Compound	Symmetry	System	Method	Remark	Result
Co6PtPd	P4/mmm	+2.4% uniaxial strain along [110]	r2SCAN-L	-	density of states N(E) averaged over approximately EF ± 0.2 eV 1.008 states/eV per atom; spin polarization ratio near the Fermi energy -72.29 %; highest spin magnetic moment among all atomic sites 1.857 Bohr magnetons
tetragonal CoGe2	P4_2/mnm	+2% biaxial strain parallel to (001)	HSE	-	density of states N(E) averaged over approximately EF ± 0.2 eV 0.316 states/eV per atom; E_strained − E_unstrained 7.391 meV/atom; average in-plane normal stress (+ tensile, − compressive) 3.805 GPa
tetragonal Sc5Bi4S	I4/mmm	at the lattice parameters of Sc5Sb4S	r²SCAN	-	density of states N(E) averaged over approximately EF ± 0.2 eV 0.264 states/eV per atom; Hill-averaged shear modulus GH 44.67 GPa; aggregate Young's modulus Y (VRH) 113.8 GPa; single-crystal elastic constant C11 134.7 GPa; single-crystal elastic constant C12 79.80 GPa; single-crystal elastic constant C13 32.60 GPa
orthorhombic HfNiSi2	Pmn2_1	-	SCAN	-	density of states N(E) averaged over approximately EF ± 0.2 eV 0.257 states/eV per atom
A15 Cr3Pt	-	-	MN15-L	-	density of states N(E) averaged over approximately EF ± 0.2 eV 1.343 states/eV per atom
Gd4SnPTe2	P2/m	-	DFT-LDA	-	density of states N(E) averaged over approximately EF ± 0.2 eV 1.355 states/eV per atom; spin polarization ratio near the Fermi energy -77.58 %; highest spin magnetic moment among all atomic sites 6.896 Bohr magnetons
FeCoPd6	P4/mmm	-2.25% biaxial strain in the (001) plane, other dimensions held	rVV10	-	density of states N(E) averaged over approximately EF ± 0.2 eV 1.185 states/eV per atom; spin polarization ratio near the Fermi energy -60.77 %; highest spin magnetic moment among all atomic sites 3.241 Bohr magnetons; E_MCA (positive: easy axis, negative: easy plane) 0.024 meV/atom; volumetric magnetocrystalline anisotropy Kmc (positive for easy axis, negative for easy plane) 0.273 MJ/m³; mL (most magnetic element) 0.078 Bohr magnetons
tetragonal CaFeSb2	P4/nmm	at a pressure of 1 GPa	GGA-PBEsol	-	density of states N(E) averaged over approximately EF ± 0.2 eV 0.704 states/eV per atom; highest spin magnetic moment among all atomic sites 1.605 Bohr magnetons; volumetric magnetocrystalline anisotropy Kmc (positive for easy axis, negative for easy plane) -0.452 MJ/m³; mL (most magnetic element) 0.092 Bohr magnetons
orthorhombic Hf3Zr2In3	Immm	-	GGA-PBEsol	-	density of states N(E) averaged over approximately EF ± 0.2 eV 0.792 states/eV per atom; Hill-averaged shear modulus GH 47.12 GPa; aggregate Young's modulus Y (VRH) 123.6 GPa; Poisson's ratio (Hill) 0.311; polycrystalline longitudinal sound velocity 4.071 km/s; transverse acoustic velocity vT in polycrystalline form 2.131 km/s
cubic CaAu4Sn	F-43m	-	MS0	-	density of states N(E) averaged over approximately EF ± 0.2 eV 0.244 states/eV per atom
tetragonal Nb4Al3	I4/mmm	-	GGA-PBEsol	-	density of states N(E) averaged over approximately EF ± 0.2 eV 0.961 states/eV per atom
tetragonal Sr3Mg4La	P4/mmm	at the lattice parameters of Ba3Mg4La	GGA-PBEsol	-	density of states N(E) averaged over approximately EF ± 0.2 eV 1.050 states/eV per atom
monoclinic NiCu6	C2/m	-1.5% axial strain in the [010] direction	r2SCAN+rVV10	-	density of states N(E) averaged over approximately EF ± 0.2 eV 0.406 states/eV per atom; E_strained − E_unstrained 1.323 meV/atom; tension-positive uniaxial stress -2.809 GPa
orthorhombic La4RuZn3	Pmm2	-	HSEsol	-	density of states N(E) averaged over approximately EF ± 0.2 eV 0.761 states/eV per atom
cubic CsGa6	Pm-3m	-	vdW-DF2	-	density of states N(E) averaged over approximately EF ± 0.2 eV 0.506 states/eV per atom
tetragonal Cu2ZnGaTe4	I-4	+0.5% axial strain in the [100] direction	HSEsol	-	density of states N(E) averaged over approximately EF ± 0.2 eV 0.386 states/eV per atom
rhombohedral Ni5CuSb2	R-3m	-	r²SCAN	-	density of states N(E) averaged over approximately EF ± 0.2 eV 0.541 states/eV per atom
Zr3Ta3Ir2	Pmm2	-	r2SCAN+SOC	-	density of states N(E) averaged over approximately EF ± 0.2 eV 0.722 states/eV per atom
MoN	Pnma	-0.8% uniaxial strain along [001]	AM05	-	density of states N(E) averaged over approximately EF ± 0.2 eV 0.398 states/eV per atom
trigonal Nb3CrAl2C2	P3m1	-	SCAN	-	density of states N(E) averaged over approximately EF ± 0.2 eV 0.386 states/eV per atom
TaPt2Se3Te3	Cm	at 2 GPa	DFT-LDA	-	density of states N(E) averaged over approximately EF ± 0.2 eV 0.507 states/eV per atom
Ag7Co3	C2/m	-	HSE	-	density of states N(E) averaged over approximately EF ± 0.2 eV 0.268 states/eV per atom; spin polarization ratio near the Fermi energy -18.03 %; highest spin magnetic moment among all atomic sites 2.224 Bohr magnetons
sudovikovite (PtSe2)	-	+1.12% [1-100]/[11-20] shear strain	HSE06+D3(BJ)	-	density of states N(E) averaged over approximately EF ± 0.2 eV 0.066 states/eV per atom
tetragonal EuAuTeF	P4/nmm	-	vdW-DF2	doubtful: it relaxed to a cell whose proportions differ from the given one's by over 8%	density of states N(E) averaged over approximately EF ± 0.2 eV 2.606 states/eV per atom; spin polarization ratio near the Fermi energy 96.47 %; highest spin magnetic moment among all atomic sites 6.579 Bohr magnetons
LiBa2RuO6	I4/mmm	on the lattice of LiSr2RuO6	WC	-	density of states N(E) averaged over approximately EF ± 0.2 eV 0.483 states/eV per atom
monoclinic IrMn3Ag2	Pm	-3% (001) biaxial strain, out-of-plane dimension fixed	HSE	-	density of states N(E) averaged over approximately EF ± 0.2 eV 0.380 states/eV per atom; spin polarization ratio near the Fermi energy -17.84 %; highest spin magnetic moment among all atomic sites 4.452 Bohr magnetons
monoclinic Ti2HfS4Se2	Cm	at the lattice parameters of Ti2PtS4Se2	r2SCAN+D3(BJ)	-	density of states N(E) averaged over approximately EF ± 0.2 eV 0.091 states/eV per atom
monoclinic LaYRu2CSi2	Cm	-	HSE12	-	density of states N(E) averaged over approximately EF ± 0.2 eV 0.241 states/eV per atom
Au2CuAl4	C2/m	at 1 GPa	mBEEF	-	density of states N(E) averaged over approximately EF ± 0.2 eV 0.274 states/eV per atom
cubic Ta7Ni	Im-3m	-	DFT-LDA	-	density of states N(E) averaged over approximately EF ± 0.2 eV 0.989 states/eV per atom
Ba2MoWO6	Fm-3m	-	r2SCAN+SOC	-	density of states N(E) averaged over approximately EF ± 0.2 eV 0.164 states/eV per atom; highest spin magnetic moment among all atomic sites 1.931 Bohr magnetons; magnitude of the largest atomic orbital magnetic moment 0.070 Bohr magnetons
InAu2Sb	P4/mmm	-	HSE03	-	density of states N(E) averaged over approximately EF ± 0.2 eV 0.337 states/eV per atom; average Fermi velocity 11.71 10⁵ m/s